[r2SCAN+rVV10] hydrogenated amorphous silicon carbon nitride (SiCN:H) with 39 at.% H (model composition Si₃₆N₂₂C₂₈H₅₄), reaction Si-H + CH3OH → Si-OCH3 + H2 of one molecule with one Si-H bond, one site selected for low TS energy, d(Si–H) = 1.49 Å, attacked Si with 1 H, 2 N and 1 C neighbors, leaving H with 1 Si (remark: this method missed its lab check on reaction energies; the glass is a bond-switching model): ΔG of reaction with the byproduct outgassed at 25 °C, 1 bar per gas = -1.08 eV, ΔG of reaction with the byproduct outgassed at 400 °C, 1 bar per gas = -0.89 eV, ΔG of reaction with the byproduct outgassed at 900 °C, 1 bar per gas = -0.68 eV